DFT results

Formula; Space group; Case; Functional; Remark; Migration barrier (in the basal plane) [eV]; Activation energy of diffusion, formation plus migration (in the basal plane, stoichiometric crystal at 300 °C) [eV]; Migration barrier counted from the lowest metastable state on its path (in the basal plane) [eV]; Migration barrier (along c) [eV]; Activation energy of diffusion, formation plus migration (along c, stoichiometric crystal at 300 °C) [eV]
Ni2Al3; #164; point defect V_Al; PBEsol; the same calculation in r2SCAN missed its lab check on diffusion in compounds; 0.65; 3.53; 0.54; 1.00; 3.89